Computed values

- dissociation of adsorbed CHCHCHCHCH into adsorbed CHCHCHCHC and H on Ru(0001): harmonic transition-state theory on RPBE//rev-vdW-DF2 log10 of the forward rate coefficient in s⁻¹ at 200 °C 12.3, log10 of the forward rate coefficient in s⁻¹ at 300 °C 12.5, log10 of the forward rate coefficient in s⁻¹ at 400 °C 12.6, log10 of the site-normalized backward rate constant in s⁻¹ at unit coverages, 300 °C 7.8
- reaction MoF* → Mo* + F* on Mo(110) precovered with 10.7 F per nm², 1.12 nm² cell: harmonic transition-state theory on optB88-vdW//rev-vdW-DF2 (remark: the same calculation in rev-vdW-DF2 missed its lab check on clean surfaces' barriers; the layer rearranges into a higher form than its reference, and a lower one may exist; the layer has a lower arrangement that the search missed; the saddle has no imaginary mode on a rigid slab) log10 of the forward rate coefficient in s⁻¹ at 200 °C 7.3, log10 of the forward rate coefficient in s⁻¹ at 300 °C 8.1, log10 of the forward rate coefficient in s⁻¹ at 400 °C 8.7, log10 of the site-normalized backward rate constant in s⁻¹ at unit coverages, 300 °C 10.0